First-principles data

[PBEsol ΔSCF on r2SCAN+rVV10 geometries] hydroxylated monoclinic ZrO2(-111), with 4.5 bridging OH per nm², surface Zr atom (bonded to 6 O, and to F of the adsorbate; 1.6 Å below the adsorbate-free surface's top heavy atom) beside reacted CF3COOH (split into C2F3O2 (on Zr) and H (on O)), coverage 0.75 per nm² (remark: its lab check passed, but had no case like this; its calibration, in a metal, may not carry over; other products may be lower; less sure for a transition metal in a compound): Zr 3d5/2 XPS peak position on a binding-energy scale zeroed at the adsorbate-free surface's vacuum level and calibrated with one measured line = 185.56 eV